Task: estimate the GGA-PBEsol result for Al substituting for Mn in Ba2MnS3 in Pnma (25% Al) (remark: not the ground state; doubtful: the moment doesn't fit the electron count, so bands are partly filled on this k-mesh).
Answer: net spin magnetisation per cell 14.4 μ_B and maximum local spin moment 3.954 μ_B